Formula  Space group  System  Functional  Remark  Result  expt.
InAlO3  R3c, #161  (11-20) facet, slab thickness = 5.1 Å  HISS  -  computed VBM–CBM gap 4.03 eV  -
Pt2NiCu3  C2/m, #12  (100) facet, slab thickness = 3.9 Å  HSE12s  -  electronic DOS in a window of about ±0.2 eV centered on the Fermi energy 0.494 states/eV per atom  -
Cd4Hg3Te7  Imm2  neutral Cd vacancy (site 3 of 4), 28-atom cell, from the pure elements  vdW-DF3-opt1  doubtful: it includes the strain energy of another functional's geometry  defect formation energy 2.20 eV  -
Fr4CuBr3  Cmmm  -  PET-MAD-S 1.6 (machine-learned potential)  -  G_H 3.56 GPa; Hill-averaged Young's modulus 9.64 GPa; polycrystalline Poisson's ratio ν (Hill average) 0.355; longitudinal wave velocity of the polycrystalline aggregate 1.764 km/s; shear sound speed (polycrystalline) 0.837 km/s; elastic-constant Debye temperature T_D 76.68 K  -
TaMo2C  P63/mmc, #194  -  hybrid DFT (HSE06)  -  computed VBM–CBM gap 0.00 eV  -
Sn6GeO8  P63mc  neutral O vacancy (site 1 of 4), 30-atom cell  hybrid DFT (HSE06)  -  computed maximum gap around the Fermi energy 1.542 eV; computed energy gap between occupied and unoccupied states 1.542 eV  -
PtN2O2  R-3m, #166  -  DD-RSH-CAM  -  computed maximum gap around the Fermi energy 4.669 eV; computed energy gap between occupied and unoccupied states 4.669 eV  -
AgAl3  P4/nmm, #129  (110) facet, slab thickness = 4.1 Å  r2SCAN+SOC  doubtful: it includes the strain energy of another functional's geometry  γ_surf 1.08 J/m²  -
SnSiCo6Ge4  P6/mmm, #191  -  DFT-PBEsol  -  volume per atom 13.7 A^3/atom  -
Ta4InC3  P63/mmc, #194  -  AM05  doubtful: it includes the strain energy of another functional's geometry  E_form -0.63 eV atom⁻¹  -
Ba2PdSe  R-3m, #166  -  hybrid DFT (HSE06)  -  computed maximum gap around the Fermi energy 1.107 eV; computed energy gap between occupied and unoccupied states 1.107 eV  -
paolovite (Pd2Sn)  -  W replacing Sn (W(Sn)), 1-in-8 replacement  HISS  -  electronic DOS in a window of about ±0.4 eV centered on the Fermi energy 0.343 states/eV per atom  -
CuBSSe  Cc  (010) surface, 3.6 Å film  PBEsol+D3(BJ)  -  electron affinity 3.92 eV  -
cubic caesium potassium antimonide  -  As replacing Sb (As(Sb)), 1-in-8 replacement  DFT (r2SCAN)  -  a-axis length 8.602 Å; ⟨d⟩ from the doped site to its 8 NNs 3.630 Å; ΔV_atom/V_atom -1.484 %  -
Sc3AgIn2  P4/mmm, #123  neutral interstitial N atom (N(i)), 24-atom supercell, referenced to the pure elements  hybrid DFT (HSE06)  doubtful: it includes the strain energy of another functional's geometry  defect formation energy -1.75 eV  -
ZrTiPdIn  P4mm, #99  (110) facet, slab thickness = 10.6 Å  rev-vdW-DF2  -  work function 4.23 eV  -
andalusite (Al2SiO5)  -  In replacing Al (In(Al)) (6-fold site), 1-in-8 replacement  mBEEF  doubtful: it includes the strain energy of another functional's geometry  substitution energy 4.67 eV  -
Pt2S2SeTe  Cm, #8  Bi replacing Pt (Bi(Pt)) (next to 1 S, 2 Se and 3 Te), 1-in-12 replacement  r2SCAN+rVV10  -  a-axis length 12.71 Å; lattice parameter b 3.711 Å; lattice parameter c 12.79 Å; ⟨d⟩ from the doped site to its 6 NNs 2.878 Å; ΔV_atom/V_atom 3.495 %  -
Ca2Pd4Ge3Si  P-4m2  neutral Si interstitial, 30-atom cell, from the pure elements  DFT (r2SCAN)  doubtful  defect formation energy 1.62 eV  -
GeSiC3  Cm, #8  neutral C vacancy (V(C)) (next to 3 C), supercell size: 50 atoms  DFT (r2SCAN)  -  electronic DOS in a window of about ±0.4 eV centered on the Fermi energy 0.143 states/eV per atom  -
TaMoN  P4/nmm  Li substituting for Mo, 25% Li  DFT (r2SCAN)  -  a-axis length 3.064 Å; lattice parameter c 7.719 Å; avg. dopant–NN distance 2.039 Å; ΔV_atom/V_atom -2.058 %  -
MgZn5SeTe5  P3m1, #156  Au replacing Mg (Au(Mg)), 1-in-4 replacement  SevenNet-l3i5 (machine-learned potential)  -  substitution energy 2.58 eV  -
BaSb2P  C2/m, #12  K replacing Ba (K(Ba)), 1-in-8 replacement  DFT-PBEsol  -  substitution energy 1.69 eV  -
RhAsS  P213, #198  -  DSH  -  computed VBM–CBM gap 1.81 eV  RhAsS (phase not stated): band gap = 1.2 eV
V2Al3  P4/m  In substituting for Al (next to 6 Al and 6 V), 1 in 18  DFT (r2SCAN)  -  substitution energy 1.11 eV  -
MgAl2Se4  I-4, #82  neutral Se vacancy (V(Se)), 56-atom supercell, referenced to the pure elements  r2SCAN+D4  doubtful: it includes the strain energy of another functional's geometry  defect formation energy 3.85 eV  -
Ta4V3  P6/mmm, #191  neutral Ta vacancy (Vac(Ta)) (14-fold site), supercell size: 28 atoms  hybrid DFT (HSE06)  -  electronic DOS in a window of about ±0.4 eV centered on the Fermi energy 0.745 states/eV per atom  -
rock-salt ruthenium monohydride  -  -  SG4  -  electronic DOS in a window of about ±0.4 eV centered on the Fermi energy 0.588 states/eV per atom  -
Hf3ZrTiN5  R3m, #160  Se replacing N (Se(N)) (site 2 of 5), 1-in-20 replacement  DFT (r2SCAN)  -  electronic DOS in a window of about ±0.4 eV centered on the Fermi energy 0.329 states/eV per atom  -
Ta4CoIr5Al6  I-42m, #121  -  SOGGA  -  computed VBM–CBM gap 0.00 eV  -
Pd5Ag3  Fmmm  (110) surface, 11.4 Å film  r2SCAN+SOC  -  work function 4.98 eV  -
Fe8Ni2InGa3  Pm, #6  -  DFT-PBEsol  -  volume per atom 11.9 A^3/atom  -